Formula  Symmetry  Theory  V/N [Å³ per atom]
Cs<sub>3</sub>TaO<sub>2</sub>S<sub>2</sub>  Imm2  PBEsol  35.6